1. fourfold vacancy beside Ti in HfO2 at Δμ(O) = −3.8 eV: VASP (PBEsol, Makov-Payne) relaxation energy of the first electron 1.00 eV, optical depth of the first electron 2.70 eV
2. Y2O3 with 4-fold coordinated hydrogen next to tin and silicon for Δμ(O) = −4 eV: VASP (PBEsol, Makov-Payne) relaxation energy of the first electron 1.20 eV, optical depth of the first electron 2.69 eV, correlation energy U -0.464 eV
3. vacant triply coordinated oxygen site next to one Si and one Sr atom in ZrO2 with Δμ(O) set to −3 eV: VASP (PBEsol, Makov-Payne) relaxation energy of the first electron 1.17 eV, optical depth of the first electron 1.34 eV, correlation energy U -0.563 eV, binding energy 2.63 eV